Simulation summary

At the transition-state theory on HSE06-D3(BJ)//r2SCAN+rVV10 with a CCSD(T) cluster correction level, the reaction O-H* + SiF4 → O-SiF3* + HF (first ligand exchange) on α-cristobalite SiO2(101) with 4.9 single silanols per nm² (1.63 nm² cell) (remark: r2SCAN+rVV10 missed its lab check on barriers) shows a log10 of the rate constant (s⁻¹) for reaction from the adsorbed state at 300 °C of 2.7 and a log10 of the rate constant (s⁻¹) for reaction from the adsorbed state at 400 °C of 3.9.